Simulation summary

beta-Ga₂O₃ in C2/m, #12, Fe_Ga–Mg_Ga complex, in its lowest form at each charge / DD-r2SCAN (remark: the supercell may bias an open shell's anisotropy; not checked against measurements) / lowest principal value of the elastic dipole (positive if it expands the crystal) (charge +1, Fermi level at the valence band top): -1.5 eV / middle principal value of the elastic dipole (positive if it expands the crystal) (charge +1, Fermi level at the valence band top): -0.4 eV / highest principal value of the elastic dipole (positive if it expands the crystal) (charge +1, Fermi level at the valence band top): 0.3 eV
alpha-Al2O3 in R-3c, Cl on O's site next to Zn on Al's site, in its lowest form at each charge / DD-r2SCAN (remark: the supercell may bias an open shell's anisotropy; not checked against measurements) / lowest principal value of the elastic dipole (positive if it expands the crystal) (charge +1, Fermi level at the valence band top): 24.2 eV / middle principal value of the elastic dipole (positive if it expands the crystal) (charge +1, Fermi level at the valence band top): 26.9 eV / highest principal value of the elastic dipole (positive if it expands the crystal) (charge +1, Fermi level at the valence band top): 38.5 eV
monoclinic HfO2 in P21/c, C on O's site next to S on O's site, in its lowest form at each charge / HSE06 (remark: not checked against measurements) / lowest principal value of the elastic dipole (positive if it expands the crystal) (charge -2, Fermi level at the valence band top): 5.6 eV / middle principal value of the elastic dipole (positive if it expands the crystal) (charge -2, Fermi level at the valence band top): 19.2 eV / highest principal value of the elastic dipole (positive if it expands the crystal) (charge -2, Fermi level at the valence band top): 30.3 eV
monoclinic ZrO₂ in P2₁/c, #14, N_O–Y_Zr complex, in its lowest form at each charge / HSE06 (remark: the supercell may bias an open shell's anisotropy; not checked against measurements) / lowest principal value of the elastic dipole (positive if it expands the crystal) (charge +1, Fermi level at the valence band top): 7.4 eV / middle principal value of the elastic dipole (positive if it expands the crystal) (charge +1, Fermi level at the valence band top): 11.7 eV / highest principal value of the elastic dipole (positive if it expands the crystal) (charge +1, Fermi level at the valence band top): 16.9 eV
cubic Y₂O₃, Ti_Y, in its lowest form at each charge / DD-r2SCAN (remark: not checked against measurements) / lowest principal value of the elastic dipole (positive if it expands the crystal) (charge +1, Fermi level at the valence band top): -16.4 eV / middle principal value of the elastic dipole (positive if it expands the crystal) (charge +1, Fermi level at the valence band top): -16.4 eV / highest principal value of the elastic dipole (positive if it expands the crystal) (charge +1, Fermi level at the valence band top): -12.5 eV
C-type Sc₂O₃, F_O–F_O complex, in its lowest form at each charge / HSE06 (remark: the pair may not be bound; not checked against measurements) / lowest principal value of the elastic dipole (positive if it expands the crystal) (charge +2, Fermi level at the valence band top): 2.1 eV / middle principal value of the elastic dipole (positive if it expands the crystal) (charge +2, Fermi level at the valence band top): 4.3 eV / highest principal value of the elastic dipole (positive if it expands the crystal) (charge +2, Fermi level at the valence band top): 4.8 eV
rutile SnO2 in P42/mnm, Ta on Sn's site next to Zn on Sn's site, in its lowest form at each charge / DD-r2SCAN (remark: not checked against measurements) / lowest principal value of the elastic dipole (positive if it expands the crystal) (charge -1, Fermi level at the valence band top): -2.6 eV / middle principal value of the elastic dipole (positive if it expands the crystal) (charge -1, Fermi level at the valence band top): -1.4 eV / highest principal value of the elastic dipole (positive if it expands the crystal) (charge -1, Fermi level at the valence band top): 2.2 eV
hafnon (HfSiO₄), B_Si–Si_Hf complex, in its lowest form at each charge / DD-r2SCAN (remark: the supercell may bias an open shell's anisotropy; not checked against measurements) / lowest principal value of the elastic dipole (positive if it expands the crystal) (charge -2, Fermi level at the valence band top): -8.8 eV / middle principal value of the elastic dipole (positive if it expands the crystal) (charge -2, Fermi level at the valence band top): -3.1 eV / highest principal value of the elastic dipole (positive if it expands the crystal) (charge -2, Fermi level at the valence band top): 0.2 eV
c-Si, Se_Si–Te_Si complex, in its lowest form at each charge / DD-r2SCAN / lowest principal value of the elastic dipole (positive if it expands the crystal) (charge +1, Fermi level at the valence band top): 8.4 eV / middle principal value of the elastic dipole (positive if it expands the crystal) (charge +1, Fermi level at the valence band top): 8.4 eV / highest principal value of the elastic dipole (positive if it expands the crystal) (charge +1, Fermi level at the valence band top): 15.9 eV
4H-SiC in P63mc, F on C's site next to Ti on Si's site, in its lowest form at each charge / r2SCAN (remark: not checked against measurements) / lowest principal value of the elastic dipole (positive if it expands the crystal) (charge +3, Fermi level at the valence band top): 0.5 eV / middle principal value of the elastic dipole (positive if it expands the crystal) (charge +3, Fermi level at the valence band top): 16.4 eV / highest principal value of the elastic dipole (positive if it expands the crystal) (charge +3, Fermi level at the valence band top): 18.7 eV
zinc-blende GaAs, Irᵢ, in its lowest form at each charge / DD-r2SCAN / lowest principal value of the elastic dipole (positive if it expands the crystal) (charge -1, Fermi level at the valence band top): 7.4 eV / middle principal value of the elastic dipole (positive if it expands the crystal) (charge -1, Fermi level at the valence band top): 7.5 eV / highest principal value of the elastic dipole (positive if it expands the crystal) (charge -1, Fermi level at the valence band top): 10.1 eV
sinoite (Si₂N₂O), Vac_O–Vac_Si complex, in its lowest form at each charge / r2SCAN (remark: not checked against measurements) / lowest principal value of the elastic dipole (positive if it expands the crystal) (charge -2, Fermi level at the valence band top): 4.1 eV / middle principal value of the elastic dipole (positive if it expands the crystal) (charge -2, Fermi level at the valence band top): 11.5 eV / highest principal value of the elastic dipole (positive if it expands the crystal) (charge -2, Fermi level at the valence band top): 13.0 eV